| formula | functional | remark | dielectric constant (electronic part) | total static dielectric constant |
|---|---|---|---|---|
| amorphous Te₄₄As₃₀Ge₂₆ | r2SCAN+rVV10 | a learned potential made the glass | 16.7 | 26.7 |
| amorphous Al₂O₃-B₂O₃-Li₂O-SiO₂ (molar ratio 74.3:9.5:6.7:9.5) | r2SCAN+rVV10 | a learned potential made the glass | 2.67 | 7.82 |
| amorphous Si₃₄Te₃₀Ga₂₀Se₁₆ | r2SCAN+rVV10 | a learned potential made the glass | 10.1 | 13.4 |
| amorphous TiO₂-PbO (molar ratio 80:20) | r2SCAN+rVV10 | a learned potential made the glass | 5.42 | 32.2 |